Q: What does r²SCAN+rVV10 give for the (010) surface of Tl3NbS4 (Pnma)?
A: The E_surf is 0.23 J/m2.